Computed values

ordered BeTe$_{0.5}$Se$_{0.5}$ (space group Cmmm) by GFN1-xTB (tight binding) => shear modulus (Hill average) 50.55 GPa, Young's modulus (Hill average) 125.3 GPa, highest zone-centre vibration of the computed cell 677.4 cm⁻¹, energy of mixing from BeSe and BeTe in the P42/mnm structure 28.19 meV/atom, Poisson's ratio (Hill average) 0.239, longitudinal speed of sound in a polycrystal 5.655 km/s
B2 RuAl (space group Pm-3m) by r²SCAN-L => density of states within about 0.4 eV of the Fermi level 0.794 states/eV per atom
Ti$_3$Nb$_2$Co intermetallic (space group P4/mmm) by optB86b-vdW => density of states within about 0.4 eV of the Fermi level 1.257 states/eV per atom
tetragonal CuSrO$_2$ by PBEsol => formation energy -1.79 eV/atom
Ga$_4$B$_3$Sb$_7$ (space group R3m) by MS1 => density of states within about 0.4 eV of the Fermi level 0.054 states/eV per atom
Heusler MnCo2Si (space group Fm-3m), +1.5% biaxial strain in the (110) plane by PBEsol => lowest optical phonon at the zone centre (negative if imaginary) 249.4 cm⁻¹
MgScCu2 (space group Fm-3m) by r2SCAN => phonon-limited resistivity at 300 K 13.6 μΩ cm
NbAu$_4$ intermetallic (space group C2/m) by HSE06 => formation energy 0.01 eV/atom